Calculated properties

- NW (Pm-3m, #221), bound Cl–vacancy pair, with the vacancy on the W site,, Cl coordinated by 3 W and 7 N, host N displaced from the lattice sites: RPBE on rescaled r2SCAN geometries (remark: not checked against measurements; the lowest interstitial has a host atom off its site, which may take a high barrier to reach; in the undisturbed crystal it would dissolve less, bind to vacancies much more strongly and perhaps move faster) ZPE-uncorrected E_bind(Cl_i–vacancy) with attraction taken as positive 3.90 eV, Eb(Cl–vacancy) for interstitial Cl (positive = bound, incl. r²SCAN ZPE) 3.90 eV
- GeO2(110) (rutile, initially clean) following 1:2 O-to-Br exchange of 0.9 O/nm², in-plane supercell area: 1.07 nm2: r2SCAN+rVV10 (remark: sensitive to the slab's thickness) vacuum-referenced VBM of the slab's upper half -7.43 eV, vacuum-referenced CBM projected on the upper half of the slab -5.84 eV
- adsorbed Ti monomer on compressively strained Au(111) (1.5%, biaxial): DFT-PBEsol (remark: not checked against measurements; the adatom is metastable, as it's lower once it enters or rearranges the surface) adatom migration barrier for hopping in the most favorable direction 0.005 eV, adatom–surface atom exchange barrier, Eex 0.437 eV
- substitutional In at a site 5.2 Å below the Mo(111) surface: r2SCAN+rVV10 on rescaled rev-vdW-DF2 geometries (remark: the same calculation in rev-vdW-DF2 missed its lab check on pure metals) ΔE_sub (In from InH3(g) − 3/2 H2(g), Mo to Mo(s)) -0.68 eV
- additional W atom in phosphosilicate glass (PSG) containing one P atom for every eight Si atoms, in charge state +2, EF = (E_VBM + E_CBM)/2, averaged over the most favourable site per cell: PBEsol on r2SCAN geometries (remark: not checked against measurements; the glass is a bond-switching model) incorporation energy with respect to bulk W 5.63 eV, dissolution energy with respect to a free W atom -3.51 eV
- ZnTe (F-43m), in tension along [111], other stresses relaxed: DFT (r2SCAN) lateral strain ε_lat parallel to [1-10] at 13.5% axial extension -1.7 %, lateral strain ε_lat parallel to [1-10] at 15% axial extension -1.7 %, lateral strain ε_lat parallel to [1-10] at 17.5% axial extension -1.3 %
- amorphous Al2O3 with 7.2 OH groups/nm², F atom (bonded to Ta, and to Al of the surface) of intact adsorbed TaF5, coverage = 0.90/nm2: PBEsol ΔSCF on r2SCAN+rVV10 geometries (remark: not checked against measurements; one small patch, and a learned potential made the glass; the surface is metastable, as it has a lower form; a bond of the surface opens) F 1s core-level shift vs. the mean of the 5 F atoms bonded to Ta in gas-phase TaF5 -2.91 eV
- In-Ga-Zn oxide (amorphous, 5:1:6 metal atomic ratio), In atom (bonded to 6 O at 2.09 to 2.52 Å), quenched structure 6, no defects: r2SCAN with semicore states (remark: such values missed their lab check, which had only other elements; a learned potential made the glass) ¹¹⁵In NMR quadrupolar coupling parameter C_Q 260 MHz
- reaction Al(Me-amd)(CH3)2* → Al(CH3)2* + Me-amd* on Al/Cu-terminated θ-CuAl2(101), Me-amd: N,N'-dimethylacetamidinate: r2SCAN+rVV10//rev-vdW-DF2 (remark: the same calculation in rev-vdW-DF2 missed its lab check; the top lies below the separated reactants or products) reaction barrier measured from the adsorbed reactant 0.09 eV, TS energy vs. gas-phase reactant -1.52 eV
- InP, B_P defect, charge state 0, 2 unpaired spins, defect concentration 1e20 cm⁻³: r2SCAN + T-matrix and Boltzmann transport (remark: this method missed its lab check; leaves out scattering by the defect's spin or reorientation; rough, as its electronic state depends on the k-points; sensitive to a small gap between the defect's levels) mean phonon-defect scattering rate at 0.5 THz (mass perturbation only) 0.0015 ns⁻¹, mean phonon-defect scattering rate at 1 THz (mass perturbation only) 0.030 ns⁻¹, mean phonon-defect scattering rate at 1.5 THz (mass perturbation only) 0.24 ns⁻¹, mean phonon-defect scattering rate at 2 THz (mass perturbation only) 1.3 ns⁻¹, mean phonon-defect scattering rate at 3 THz (mass perturbation only) 1.1 ns⁻¹
- hydroxylated monoclinic HfO2(-111) slab carrying 2.3 bridging and 2.3 terminal OH groups per square nanometer, band of the bend of OH bonded to Hf (one mode per cell) at the reacting site before the step O-H* + Si(nPr)Cl3 → O-Si(nPr)Cl2* + HCl, slab model with a cell area of 1.3 nm²: r2SCAN+rVV10 (remark: such values missed their lab check in r2SCAN+rVV10) wave number (harmonic) 693 1/cm
- In-Ga-Zn oxide (amorphous, 1:3:2 metal atomic ratio), Ga atom (with a share of the trapped electrons; neighbours O at 1.88, 1.90 and 2.03 Å; nearest metal Zn at 2.47 Å; 1.57 Å from the defect) at an O vacancy with one H 3.9 Å away (charge -1; as H on metal; the missing O was bonded to 1 Ga and 3 Zn; the metals nearest to the vacant site are Ga at 1.6 Å, Zn at 1.6 Å, Ga at 2.0 Å, Ga at 3.2 Å and Ga at 3.3 Å): DFT (r2SCAN) (remark: a learned potential made the glass; it may ionize in a larger cell; metals trap two of the electrons, and in HSE06 such forms are almost never as stable as charge +1) sphere-projected s population difference for the same atom (defective minus defect-free) 0.15
- Ge–N bond cleavage in GeF3-NHGe(OH)3 (a cluster model of an oxidized germanium nitride surface) by HCl in aqueous solution, 3 more waters included explicitly, 1 mol dm⁻³ etchant with its components already associated, proceeds associatively: ωB97M-V/SMD//B3LYP-D4 (remark: this method missed its lab check; in ωB97M-V/SMD it lies below a neighboring minimum, so is no barrier from that side) G_rel of the 1st TS (forming Ge–Cl bond, 25 °C, zero at separated reactants) 16.6 kJ mol⁻¹, TS4 Gibbs energy ΔG referenced to the separate reactants at 25 °C (transfer of hydrogen) -57.2 kJ mol⁻¹
- low quartz (O2Si), Tc_Si defect, total magnetization (μB): 1 for q = +2, 2 for q = +1: DD-r2SCAN (remark: such barriers missed their lab check, and real ones can be far lower) hole capture barrier Eb (classical, CCD, initial charge state q = +1) 0.06 eV, Marcus barrier for valence-band hole capture by the +1 charge state 0.03 eV
- non-crystalline In2O3, O atom (bonded to 4 In; 2.56 Å from the defect) at interstitial H (charge -1; as H on metal; nearest metals In at 2.0 Å, In at 2.1 Å, In at 2.4 Å, In at 2.8 Å and In at 3.3 Å): LAK on r2SCAN geometries (remark: such values missed their lab check; a learned potential made the glass; usually not the lowest form at this charge) ¹⁷O NMR quadrupolar coupling parameter C_Q 2.07 MHz
- amorphous In-Zn oxide (In:Zn = 1:5), Zn atom (bonded to 5 O at 2.04 to 2.35 Å), defect-free, quenched sample 6: r2SCAN with semicore states (remark: such values missed their lab check; a learned potential made the glass) nuclear quadrupole coupling constant C_Q of ⁶⁷Zn 5.6 MHz